DFT results

Calculations on Cu2SrSe4 (space group #88) with MACE-MPA-0 (machine-learned potential) (remark: without LO-TO splitting) yield a top zone-centre optical mode of 252 cm^-1. Calculations on AlLa2 (space group #62) with PET-OMat-S (machine-learned potential) (remark: without LO-TO splitting) yield a top zone-centre optical mode of 216 cm^-1. With PET-OMAD-S (machine-learned potential), we obtain for In2Ta2C (space group #166) (remark: without LO-TO splitting) a top zone-centre optical mode of 669 cm^-1. With PET-MAD-S 1.6 (machine-learned potential), we obtain for K2CdZnF6 (space group Fm-3m) (remark: without LO-TO splitting) a top zone-centre optical mode of 533 cm^-1.